{"compound": "Cl6CrInSc", "space_group": "C2", "method": "r2SCAN+U+rVV10", "Curie temperature [K]": 2.4, "mean field temperature [K]": 3.5, "magnon bandwidth [meV]": 0.93, "spin wave stiffness [meV Å²]": 2.7, "exchange stiffness [pJ/m]": 0.02}
{"compound": "Li4TaNb3O12", "space_group": "R3", "system": "Nb vacancy, site 3a at 0 0 0.86, in the growth that favours it most", "method": "r2SCAN with HSE06 band edges", "formation energy with Fermi level at valence band top (charge +2) [eV]": 3.26, "formation energy with Fermi level at valence band top (charge +1) [eV]": 5.08, "formation energy with Fermi level at valence band top (charge 0) [eV]": 6.30, "formation energy with Fermi level at valence band top (charge -1) [eV]": 8.67}
{"compound": "Hg(NO3)(OH) (mercury(II) hydroxide nitrate)", "space_group": "P21/c", "system": "H vacancy (V_H)", "method": "r2SCAN+rVV10 with HSE06 band edges", "zero phonon line (electron capture at charge 0) [eV]": 2.30, "relaxation energy (electron capture at charge 0) [eV]": 1.12, "mean phonon energy (electron capture at charge 0) [meV]": 52, "classical barrier to nonradiative capture (electron capture at charge 0) [eV]": 0.31, "emission peak if radiative (electron capture at charge 0) [eV]": 1.18, "emission width at 300 K (electron capture at charge 0) [eV]": 0.65}
{"compound": "MnGa2Se2S2", "space_group": "P1", "method": "DFT-r2SCAN", "rms displacement at 298 K (Mn, a) [Å]": 0.110, "rms displacement at 298 K (Mn, b) [Å]": 0.110, "rms displacement at 298 K (Mn, c) [Å]": 0.119, "rms displacement at 298 K (Ga, a) [Å]": 0.106, "rms displacement at 298 K (Ga, b) [Å]": 0.105, "rms displacement at 298 K (Ga, c) [Å]": 0.100}
{"compound": "La2IrGe3", "space_group": "Fmmm", "method": "DFT-r2SCAN", "field gradient Vzz (Ir) [×10²¹ V/m²]": 33.6, "field gradient's asymmetry (Ir)": 0.11, "quadrupole coupling size (Ir) [MHz]": 664, "highest NQR line (Ir) [MHz]": 333}
{"compound": "F6InTl2V", "space_group": "P-1", "method": "r2SCAN + spin-orbit coupling", "magnetic anisotropy constant [MJ/m³]": 0.0099, "magnetic anisotropy energy [meV per magnetic atom]": 0.011}
{"compound": "AuMg3Sn", "space_group": "Pmma", "method": "DFT-r2SCAN", "field gradient Vzz (Au) [×10²¹ V/m²]": 4.01, "field gradient's asymmetry (Au)": 0.43, "quadrupole coupling size (Au) [MHz]": 53.0, "highest NQR line (Au) [MHz]": 27.3}
{"compound": "MgZrO3", "space_group": "R3c", "method": "DFT-r2SCAN", "electron polaron mass [m_e]": 7.7}
{"compound": "CH10AlFN2O6P2", "space_group": "Cmcm", "system": "Si on the Al site (Si_Al), host decomposition products as atomic reservoirs", "method": "r2SCAN+rVV10 with HSE06 band edges", "formation energy with Fermi level in mid gap [eV]": 0.74}
{"compound": "BiSb3Te6", "space_group": "Cm", "system": "H interstitial (H_i)", "method": "DFT-HSE06", "transition level above valence band (+1/-1) [eV]": 0.35, "transition level below conduction band (+1/-1) [eV]": 0.17}
{"compound": "double perovskite barium magnesium tungstate", "space_group": "Fm-3m", "system": "Co on the Mg site (Co_Mg)", "method": "r2SCAN with HSE06 band edges", "remark": "further charges may be stable", "classical barrier to nonradiative capture (electron capture at charge +1) [eV]": 0.62}
{"compound": "Al2AuNi2", "space_group": "P4/mbm", "method": "DFT-r2SCAN", "quadrupole coupling size (Au) [MHz]": 113, "highest NQR line (Au) [MHz]": 56.6}
{"compound": "anti-NiAs-type chromium monohydride", "method": "DFT-r2SCAN", "isotropic Poisson's ratio": 0.0945}
{"compound": "MnPt5Se", "space_group": "P4/mmm", "method": "r2SCAN + spin-orbit coupling", "orbital moments (spins along c, Mn) [μB]": 0.021, "orbital moments (spins along [110], Mn) [μB]": 0.024}
{"compound": "CaNi5", "space_group": "P6/mmm", "method": "r2SCAN + spin-orbit coupling", "magnetic anisotropy constant [MJ/m³]": 0.86, "magnetic anisotropy energy [meV per magnetic atom]": 0.086, "magnetic anisotropy field [T]": 5.9, "magnetic hardness parameter": 2.82, "bound on the energy product [kJ/m³]": 27}
{"compound": "As2AuCuSr2", "space_group": "P-6m2", "system": "197Au Mössbauer parameters", "method": "DFT-r2SCAN", "quadrupole splitting (Au) [mm/s]": 5.60, "field gradient Vzz (Au) [×10²¹ V/m²]": 52.8, "field gradient's asymmetry (Au)": 0.00}